rev-vdW-DF2 gives Ru(CH3)Cp(CO)2 adsorbed on Ru(0001) precovered with 7.5 CO per nm² (1.59 nm² cell) (remark: this method missed its lab check on clean surfaces) an adsorption energy, with more negative values meaning stronger binding of -2.54 eV.